Calculated properties

| Formula | Space group | Method | Result |
|---|---|---|---|
| Sr4Au9Al13 | No. 187 | r²SCAN | avg. Bader vol. (Sr) 18.4 Å³; avg. Bader vol. (Au) 34.9 Å³; avg. Bader vol. (Al) 10.0 Å³ |
| BaGa | I4/mmm | r²SCAN | ΔEf -0.45 eV/atom |
| TaP2NCl12 | No. 15 | r²SCAN+rVV10 shifted to the HSE06 gap | refractive index along a* (λ = 589 nm) 1.89; refractive index along the b axis at 589 nm 1.91; real part of the refractive index for E ∥ c at 589 nm 1.91 |
| C12H10Ho2O16 | P-1 | r²SCAN+rVV10 | per-atom electron population of the occupied O(2p) states 4.8; centre of gravity of the occupied O 2p states with respect to the top of the valence band -3.35 eV |
| MgGa2Br2Cl6 | No. 147 | r²SCAN+rVV10 | me* 0.71 m_e |
| Mg2Cu6As5 | No. 139 | r²SCAN | V/N 16.5 A^3/atom |
| AgAuSn2 | No. 160 | r²SCAN | density of states at the Fermi level with spin-orbit coupling 0.37 per eV per atom |
| Zr4Zn2N | No. 227 | r²SCAN | reflectivity at 450 nm 52 %; reflectivity at 550 nm 52 %; reflectivity at 633 nm 52 %; reflectivity at 650 nm 53 % |